According to DFT (LDA), rhombohedral Pb2ZrHfO6 (R3m) (+1.6% uniaxial strain along [0001]) has a hole conductivity effective mass (directional harmonic mean) of 0.773 m_e, an energy difference ΔE with respect to the unstrained lattice of 1.779 meV/atom and a uniaxial stress (tension positive) of 2.499 GPa.
According to GFN1-xTB (tight binding), hexagonal Ru9Pt (P-6m2) (at 1.5 GPa) has a cell volume per atom of 14.4 A^3/atom.
According to DFT-PBE, hexagonal AuCuV2Se4 (P-6m2) (at 15 GPa) has a lattice parameter a of 3.116 Å, a lattice parameter c of 15.73 Å, a ρ of 8.516 g/cm^3, an average nearest-neighbour interatomic distance of 2.343 Å, a shortest center-to-vertex distance in the V coordination polyhedron of 2.394 Å and a maximum first-shell bond length around vanadium of 2.407 Å.
According to RPBE, monoclinic InAl3O6 (Cm) has a hole conductivity effective mass (directional harmonic mean) of 5.629 m_e.
According to PBE+D3(BJ), Ga4SeS3 (P3m1) (+2.4% uniaxial strain along [1-100], other dimensions held) has an average nearest-neighbour interatomic distance of 2.396 Å, a shortest center-to-vertex distance in the Se coordination polyhedron of 2.456 Å and a maximum first-shell bond length around selenium of 2.465 Å.
According to DFT-PBE, orthorhombic Ag12Sn3Sb (Pmm2) has a cell volume per atom of 19.5 A^3/atom.
At the DFT (LDA) level, monoclinic Pb2ZrGeN4 (Cm) (-3% biaxial strain in the (100) plane) shows a calculated smallest valence-to-conduction band gap at the same k-point of 2.012 eV.
According to DFT (r2SCAN), monoclinic HfTiMo2Si8 (Pm) (+1.6% biaxial strain in the (100) plane) has a mean density of states in a window of roughly ±0.4 eV centred on EF of 0.379 states/eV per atom, an energy difference ΔE with respect to the unstrained lattice of 5.803 meV/atom and a half-trace of the in-plane stress tensor (compression negative) of 3.898 GPa.
According to DFT-PBEsol, rhombohedral Pb2TeS (R-3m) has a cell volume per atom of 29.2 A^3/atom.
At the PET-OMat-S (machine-learned potential) level, CuPt-ordered InGaAs2 (R3m) shows a cell volume per atom of 26.8 A^3/atom.
At the PET-MAD-S 1.6 (machine-learned potential) level, Al2WMo (C2/m) (+1% biaxial strain in the (001) plane) shows an energy difference ΔE with respect to the unstrained lattice of 3.797 meV/atom and a half-trace of the in-plane stress tensor (compression negative) of 3.898 GPa.
At the PET-OMat-S (machine-learned potential) level, monoclinic W3NbSi8 (C2/m) shows a G_Hill of 153.3 GPa and a VRH Young's modulus of 368.1 GPa.